{"formula": "SiH₂(GeH₃)-H + H₂O₂ reaction (aqueous Si-H oxidation, cluster model of SiGe)", "case": "reactants plus 3 explicit H2O, etchant conc. 1 M, multistep oxidative route", "xc": "DLPNO-CCSD(T)/CBS//B3LYP-D4 plus ωB97M-V/SMD solvation", "remark": "this method missed its lab check", "Gibbs energy barrier at 25 °C (largest rise from the reactants or any minimum reached first) [kJ/mol]": 140.9, "log10 of the Eyring rate per bond in s⁻¹ (25 °C, 1 mol/L of etchant)": -11.9}
{"formula": "Si–C scission (cluster: Si(OH)F₂-CH₃, model for: low-k OSG, etchant: HF, solvent: water)", "case": "3 additional explicit H₂O, etchant at 1 mol L⁻¹, alternative pathway (associative) rather than the lowest found", "xc": "ωB97M-V/C-PCM//B3LYP-D4", "remark": "this method missed its lab check", "Gibbs energy barrier at 25 °C (largest rise from the reactants or any minimum reached first) [kJ/mol]": 152.7}
{"formula": "Ge-O bond breaking by H₃PO₄(aq) in GeO₂ modeled as a Ge(OH)₃-OGe(OH)₃ cluster", "case": "plus 3 explicit H2O, etchant conc. 1 M, proceeding associatively", "xc": "ωB97M-V/SMD//B3LYP-D4", "remark": "this method missed its lab check", "Gibbs energy barrier at 25 °C (largest rise from the reactants or any minimum reached first) [kJ/mol]": 39.0, "log10 of the Eyring rate per bond in s⁻¹ (25 °C, 1 mol/L of etchant)": 6.0, "log10 of the second-order Eyring rate constant per bond in L mol⁻¹ s⁻¹ (25 °C, dilute limit)": 6.0}
{"formula": "aqueous reaction in which the ClO⁻ anion oxidizes the germanium–silicon bond of the SiGe model cluster GeH₂(SiH₃)-SiH₃", "case": "oxidation by a one-step mechanism, 1 mol dm⁻³ etchant, 3 explicit water molecules added", "xc": "LC-ωPBE-D3(BJ)/SMD//B3LYP-D4", "remark": "this method missed its lab check; ωB97M-V's barriers for Ge and SiGe are far above those from measured etch rates", "Gibbs energy barrier at 25 °C (largest rise from the reactants or any minimum reached first) [kJ/mol]": 78.6, "log10 of the Eyring rate per bond in s⁻¹ (25 °C, 1 mol/L of etchant)": -1.0}